Calculated properties

HgCu₂TeI₂ (space group #36) | the Wannier-Mott model (on r²SCAN's masses and permittivity) | exciton radius in the hydrogenic Wannier-Mott model: 17.2 Å | Wannier-Mott exciton binding energy: 0.057 eV
CsNbN2 (space group Fd-3m) | the Wannier-Mott model (on r²SCAN's masses and permittivity) | exciton radius in the hydrogenic Wannier-Mott model: 17.1 Å | Wannier-Mott exciton binding energy: 0.064 eV
LiNaTe (space group #62) | the Wannier-Mott model (on r²SCAN's masses and permittivity) | exciton radius in the hydrogenic Wannier-Mott model: 16.1 Å | Wannier-Mott exciton binding energy: 0.091 eV
NaSb (space group #14) | the Wannier-Mott model (on r²SCAN's masses and permittivity) | exciton radius in the hydrogenic Wannier-Mott model: 26.8 Å | Wannier-Mott exciton binding energy: 0.025 eV
Ag5(PO4)Te (space group P4/nmm) | the Wannier-Mott model (on r²SCAN's masses and permittivity) | exciton radius in the hydrogenic Wannier-Mott model: 20.9 Å | Wannier-Mott exciton binding energy: 0.053 eV
Ga₄GeSiTe₂ (space group #82) | the Wannier-Mott model (on r²SCAN's masses and permittivity) | exciton radius in the hydrogenic Wannier-Mott model: 155.7 Å | Wannier-Mott exciton binding energy: 0.004 eV
CuCd2AlTe4 (space group I-42m) | the Wannier-Mott model (on r²SCAN's masses and permittivity) | exciton radius in the hydrogenic Wannier-Mott model: 46.1 Å | Wannier-Mott exciton binding energy: 0.019 eV
Ca3YBC5 (space group Pm) | the Wannier-Mott model (on r²SCAN's masses and permittivity) | exciton radius in the hydrogenic Wannier-Mott model: 12.5 Å | Wannier-Mott exciton binding energy: 0.068 eV
cubic K2SiH6 (space group Fm-3m) | the Wannier-Mott model (on r²SCAN's masses and permittivity) | exciton radius in the hydrogenic Wannier-Mott model: 3.6 Å | Wannier-Mott exciton binding energy: 0.716 eV
BaCeN2 (space group P63/mmc) | the Wannier-Mott model (on r²SCAN's masses and permittivity) | exciton radius in the hydrogenic Wannier-Mott model: 12.8 Å | Wannier-Mott exciton binding energy: 0.059 eV
Zn₂SeIBr (space group #21) | the Wannier-Mott model (on r²SCAN's masses and permittivity) | exciton radius in the hydrogenic Wannier-Mott model: 14.6 Å | Wannier-Mott exciton binding energy: 0.108 eV
Ca₂AsH (space group #129) | the Wannier-Mott model (on r²SCAN's masses and permittivity) | exciton radius in the hydrogenic Wannier-Mott model: 6.3 Å | Wannier-Mott exciton binding energy: 0.150 eV
InRb₂SbO₃ (space group #160) | the Wannier-Mott model (on r²SCAN's masses and permittivity) | exciton radius in the hydrogenic Wannier-Mott model: 14.0 Å | Wannier-Mott exciton binding energy: 0.118 eV
CuAu-ordered AlGaAs₂ (space group #115) | the Wannier-Mott model (on r²SCAN's masses and permittivity) | exciton radius in the hydrogenic Wannier-Mott model: 75.0 Å | Wannier-Mott exciton binding energy: 0.010 eV
stannite-type ZnCu₂SiTe₄ | the Wannier-Mott model (on r²SCAN's masses and permittivity) | exciton radius in the hydrogenic Wannier-Mott model: 85.8 Å | Wannier-Mott exciton binding energy: 0.008 eV
tin(II) iodide (space group #12) | the Wannier-Mott model (on r²SCAN's masses and permittivity) | exciton radius in the hydrogenic Wannier-Mott model: 14.0 Å | Wannier-Mott exciton binding energy: 0.070 eV
Zn₃Li₃PTe₃ (space group #36) | the Wannier-Mott model (on r²SCAN's masses and permittivity) | exciton radius in the hydrogenic Wannier-Mott model: 35.2 Å | Wannier-Mott exciton binding energy: 0.027 eV
HgAs2O6 (space group P-31m) | the Wannier-Mott model (on r²SCAN's masses and permittivity) | exciton radius in the hydrogenic Wannier-Mott model: 7.5 Å | Wannier-Mott exciton binding energy: 0.228 eV
defect stannite zinc gallium selenide | the Wannier-Mott model (on r²SCAN's masses and permittivity) | exciton radius in the hydrogenic Wannier-Mott model: 33.7 Å | Wannier-Mott exciton binding energy: 0.031 eV
Mg₃SbCl₃ (space group #221) | the Wannier-Mott model (on r²SCAN's masses and permittivity) | exciton radius in the hydrogenic Wannier-Mott model: 12.8 Å | Wannier-Mott exciton binding energy: 0.128 eV
gallium selenide (space group #12) | the Wannier-Mott model (on r²SCAN's masses and permittivity) | exciton radius in the hydrogenic Wannier-Mott model: 13.5 Å | Wannier-Mott exciton binding energy: 0.092 eV
VCu₃Te₃S (space group #160) | the Wannier-Mott model (on r²SCAN's masses and permittivity) | exciton radius in the hydrogenic Wannier-Mott model: 10.2 Å | Wannier-Mott exciton binding energy: 0.074 eV
InAcN₂ (space group #194) | the Wannier-Mott model (on r²SCAN's masses and permittivity) | exciton radius in the hydrogenic Wannier-Mott model: 50.5 Å | Wannier-Mott exciton binding energy: 0.015 eV
WMoTe4 (space group Pmma) | the Wannier-Mott model (on r²SCAN's masses and permittivity) | exciton radius in the hydrogenic Wannier-Mott model: 21.8 Å | Wannier-Mott exciton binding energy: 0.024 eV